DFT results

1. YGaO3 (P63/mmc): DFT-HSE06 formation energy from the elements -2.8 eV atom⁻¹
2. cesium ditungstate (R-3m, No. 166): r2SCAN+rVV10 formation energy from the elements -2.2 eV atom⁻¹
3. Rb2SnAs2 (Ibam): DFT-PBE formation energy from the elements -0.4 eV atom⁻¹
4. YPt2Cd (Fm-3m): DFT-r2SCAN formation energy from the elements -0.9 eV atom⁻¹